First-principles data

- F_O in amorphous In-Ga-Zn-O (In:Ga:Zn = 2:1:2), O site, original bond lengths Ga–O 1.94 Å, Zn–O 1.98 and 1.99 Å, In–O 2.22 Å: r²SCAN (remark: a learned potential made the glass; not checked against measurements; one site in one model) reaction energy for filling the oxygen vacancy with ½F2 (charge state 0 → +1, Fermi level at the CBM, negative if favorable) -5.30 eV, reaction energy for filling the oxygen vacancy with ½F2 (charge state +2 → +1, Fermi level at the CBM, negative if favorable) -5.01 eV
- F_O in amorphous In-Ga-Zn-O (In:Ga:Zn = 2:3:1), site: O, original bonds: O–In 2.05 Å, O–In 2.08 Å, O–In 2.11 Å: HSE (remark: a learned potential made the glass; not checked against measurements; one site in one model) reaction energy for filling the oxygen vacancy with ½F2 (charge state 0 → +1, Fermi level at the CBM, negative if favorable) -4.27 eV, reaction energy for filling the oxygen vacancy with ½F2 (charge state +2 → +1, Fermi level at the CBM, negative if favorable) -4.37 eV
- amorphous InGaZnO4 with one O atom replaced by N, at an O site originally bonded to Ga at 1.92 Å, Zn at 2.00 Å, Ga at 2.11 Å, In at 2.25 Å: HISS (remark: a learned potential made the glass; not checked against measurements, and a related check on crystals missed; one site in one model) reaction energy for filling the oxygen vacancy with ½N2 (charge state 0 → -1, Fermi level at the CBM, negative if favorable) -1.20 eV, reaction energy for filling the oxygen vacancy with ½N2 (charge state +2 → -1, Fermi level at the CBM, negative if favorable) -1.48 eV
- F_O in amorphous In-Ga-Zn-O (In:Ga:Zn = 2:1:1), oxygen position formerly bound to one zinc (1.97 Å) and three indium atoms (2.16, 2.18, 2.26 Å): HSE (remark: a learned potential made the glass; not checked against measurements; one site in one model) reaction energy for filling the oxygen vacancy with ½F2 (charge state 0 → +1, Fermi level at the CBM, negative if favorable) -4.81 eV, reaction energy for filling the oxygen vacancy with ½F2 (charge state +2 → +1, Fermi level at the CBM, negative if favorable) -4.52 eV